Computed values

[LDA] LaFI₂ (P6₃/mmc): electron effective mass m* = 1.38 m_e
[PBEsol] BeCuGaS3 (Cm): electron effective mass m* = 0.23 m_e
[HSE06+D3(BJ)] TiSn₂S₅Se (P3m1): electron effective mass m* = 0.72 m_e
[r2SCAN-L] SrPbCl₄ (P4/mmm): electron effective mass m* = 0.46 m_e
[revTPSS] Li2ThGeSeS3 (Pm): electron effective mass m* = 0.77 m_e
[v2-sregTM] TlInCl₃ (R3): electron effective mass m* = 0.52 m_e
[r2SCAN] NaAuH2 (R-3m): electron effective mass m* = 0.27 m_e
[optPBE-vdW] Pb₂AlNbO₆ (I4/m): electron effective mass m* = 0.64 m_e
[PBEsol] Sc7InO12 (Pm): electron effective mass m* = 1.20 m_e
[LDA] CuScSiTe₄ (I4̄): electron effective mass m* = 0.88 m_e
[r2SCAN+D3(BJ)] Ag₂LiAsSe₄ (I4̄) (remark: doubtful): electron effective mass m* = 0.16 m_e
[TASK] Cs₂ZnF₄ (I4/mmm): electron effective mass m* = 0.56 m_e
[vdW-DF3-opt1] ordered Mg₀.₅Zn₀.₅RbF₃ (Fm3̄m): electron effective mass m* = 0.49 m_e
[optB86b-vdW] ordered AgAl₀.₅Ga₀.₅STe (P1): electron effective mass m* = 0.12 m_e
[r2SCAN] Al₂Tl₂OSe₃ (P3m1): electron effective mass m* = 0.27 m_e
[LDA] ordered Ga₀.₈Al₀.₂As (I4̄): electron effective mass m* = 0.05 m_e
[r2SCAN] IrRhP₂S₂ (P2₁) (remark: doubtful): electron effective mass m* = 1.39 m_e
[MGGAC] KPbSb (P6₃mc): electron effective mass m* = 0.21 m_e
[r2SCAN] KB₂AsO₆ (R3̄): electron effective mass m* = 1.01 m_e
[HSE06] ordered In₀.₅Ga₀.₅Sb₀.₇₅As₀.₂₅ (C2): electron effective mass m* = 0.03 m_e
[HSE06+D3(BJ)] AuSeCl (P-1): electron effective mass m* = 0.32 m_e
[vdW-DF3-opt2] Ba2ZrSnO6 (P4/mmm): electron effective mass m* = 0.32 m_e
[PBEsol] NaAlPoTe (Ima2): electron effective mass m* = 0.26 m_e
[HLE16] Ba₂In₂O₅ (I4̄2m): electron effective mass m* = 0.42 m_e